CoNiP (P4/nmm, tetragonal), (100) plane strained biaxially by +3%, remaining dimensions unchanged / r2SCAN (remark: doubtful: the average over energy may be far from the value at the Fermi level itself, and can even change the other way) / DOS near EF (about ±0.2 eV) 0.196 states/eV per atom
TaAgCu (P4/nmm, tetragonal), uniaxial strain ε = -1.5% along [100] / optB88-vdW / DOS near EF (about ±0.2 eV) 0.388 states/eV per atom / strain energy per atom 2.031 meV/atom / uniaxial stress (+ tensile, − compressive) -3.014 GPa
BaCaTaNbO6 (F-43m, cubic) / AM05 / DOS near EF (about ±0.2 eV) 0.256 states/eV per atom
Fe3Zn (Fm-3m, cubic) / v2-sregTM / DOS near EF (about ±0.2 eV) 0.926 states/eV per atom / average Fermi velocity 2.456 10⁵ m/s / near-EF spin polarization -57.54 % / largest local magnetic moment (spin contribution) 2.497 Bohr magnetons
Ag5Al2 (I4/mmm, tetragonal), at a pressure of 2.5 GPa / PBEsol+SOC / DOS near EF (about ±0.2 eV) 0.228 states/eV per atom
PdNiPtSi2 (Pmc2_1, orthorhombic), biaxial ε∥ = +2.4%, (100) plane / rev-vdW-DF2 / DOS near EF (about ±0.2 eV) 0.210 states/eV per atom
Ti2Ag5 (I4/mmm, tetragonal), uniaxial strain ε = +1.5% along [100] / PBEsol / DOS near EF (about ±0.2 eV) 0.421 states/eV per atom / strain energy per atom 0.918 meV/atom / uniaxial stress (+ tensile, − compressive) 1.206 GPa
ReMn2Ga (Fm-3m, cubic) / r2SCAN (remark: doubtful: the average over energy may be far from the value at the Fermi level itself, and can even change the other way) / DOS near EF (about ±0.2 eV) 0.518 states/eV per atom